Computed values

Formula, Symmetry, Method, Remark, Maximum zone-center phonon frequency (no LO-TO splitting) [cm^-1]
Ca3Si2O6(OH)2·2H2O, Cc, r2SCAN, without LO-TO splitting, 3458
O3 S4 Sr3 V2, P63, r²SCAN+U, without LO-TO splitting, 852
K2 O21 S6 Sn1, P-3, r2SCAN, without LO-TO splitting, 1423
Cu2 Fe1 O7 Sr2 Y1, Ima2, r²SCAN+U, without LO-TO splitting, 658
MgGa2Se2S2, R-3m, r²SCAN+rVV10, without LO-TO splitting, 461
Cs1 Ho1 S2, R-3m, r²SCAN+rVV10, without LO-TO splitting, 283
Ag1 Fe1 O8 S2, C2/m, r²SCAN+U, without LO-TO splitting, 1261
Ba1 O10 Pr2 Ti3, Cmcm, r2SCAN, without LO-TO splitting, 878
Bi1 O3 Sr1, R-3, r2SCAN, without LO-TO splitting, 549
Cd1 S2 Zn1, P3m1, r2SCAN, without LO-TO splitting, 326
Dy2O2Te, I4/mmm, r2SCAN, without LO-TO splitting, 527
Ag3 S8 Te1 Y3, R-3m, r2SCAN, without LO-TO splitting, 291
Ca1 Co1 La1 Nb1 O6, Pc, r²SCAN+U, without LO-TO splitting, 748
C12H24Cl2CuMn2N4O8, P-1, r²SCAN+rVV10, without LO-TO splitting, 3423
F4 Sn1, I41/a, r2SCAN, without LO-TO splitting, 551
SnPO3F, P21/c, r²SCAN+rVV10, without LO-TO splitting, 1188
Fe1 Ni2 Se4, C2/m, r2SCAN, without LO-TO splitting, 229
Ba2 Mo1 O6 Zr1, I4/mmm, r²SCAN+U, without LO-TO splitting, 793
Cr1 Hg1 O6 Pb2, P-1, r²SCAN+rVV10, without LO-TO splitting, 910
B4 V3, Immm, r2SCAN, without LO-TO splitting, 910
O8 P2 Pb1 Sn1, P21/c, r2SCAN, without LO-TO splitting, 1182
CaLaFeTiO6, Pc, r²SCAN+U, without LO-TO splitting, 747
Ba2 O5 S1, C2/m, r2SCAN, without LO-TO splitting, 1140
Ba2 Cl1 N1, R-3m, r²SCAN+rVV10, without LO-TO splitting, 369
Ag2ZnFeF7, Imma, r²SCAN+U, without LO-TO splitting, 572
Ag1 Ca2 F6, P-1, r2SCAN, without LO-TO splitting, 408
La2 Mn2 O3 Se2, I4/mmm, r2SCAN, without LO-TO splitting, 456
MgV(CO3)2, R-3, r²SCAN+U, without LO-TO splitting, 1456
Bi12MnO20, C2, r²SCAN+U, without LO-TO splitting, 695
As1 Cs2 Rb1, P63/mmc, r²SCAN+rVV10, without LO-TO splitting, 104
Cr1 F3, R-3c, r²SCAN+U, without LO-TO splitting, 643
Ti(SO4)2, R3, r2SCAN, without LO-TO splitting, 1384